Calculated properties

1. VCrPt6 in P-6m2: GGA-PBEsol volume 14 Å³ per atom